Task: estimate the PBEsol result for ordered TiNiGe0.25Si0.75 (space group Pm) (-1% uniaxial strain along [100]).
Answer: maximum first-shell bond length around titanium 3.204 angstrom and average Poisson strain 0.277 %